Calculated properties

cubic caesium potassium antimonide, point defect Hᵢ
functional: DD-RSH-CAM
charge-state transition level (+/-) referenced to the VBM: 1.48 eV
charge-state transition level (+/-) under the CBM: 0.65 eV

CrNi₁₄Pt (#123)
functional: r²SCAN
principal EFG component Vzz at the Pt site: 1.43 ×10²¹ V/m²
EFG asymmetry parameter η at the Pt site: 0.00

BaRhSi (#129)
functional: r2SCAN+rVV10
unscreened plasma frequency: 2.30 eV
root mean square (RMS) electron velocity on the Fermi surface: 3.53 ×10⁵ m/s
interconnect figure of merit ρλ: 34.8 ×10⁻¹⁶ Ω m²
lowest plasma frequency ωp: 1.40 eV
ħω_p (max): 2.64 eV
ρ × λ (best axis): 27.3 ×10⁻¹⁶ Ω m²

ErW(CN)₈·4H₂O (#129)
functional: r2SCAN+rVV10 shifted to the HSE06 gap
remark: 4f levels left out
optical absorption coefficient for vertical transitions at a wavelength of 589 nm: 4.3 per μm